Calculated properties

Compound; System; Functional; Remark; Result
InGaZnO4 quenched into the amorphous state at 3 K ps⁻¹; O atom (bonded to 3 In and 1 Zn at 1.98 to 2.19 Å), pristine, quenched model 7; HSE06 on r2SCAN geometries; "such values missed their lab check; a learned potential made the glass"; ¹⁷O C_Q 1.36 MHz
amorphous oxide with a metal composition of In:Ga:Zn = 1:3:2; "O atom (bonded to 1 In and 3 Zn; 3.44 Å from the defect) at interstitial H (charge -1; as H on metal; nearest metals Ga at 1.6 Å, Zn at 2.0 Å, Ga at 2.6 Å, Ga at 2.9 Å and Ga at 3.0 Å)"; r²SCAN; "such values missed their lab check; a learned potential made the glass; usually not the lowest form at this charge"; "¹⁷O C_Q -3.04 MHz; η (EFG) 0.41"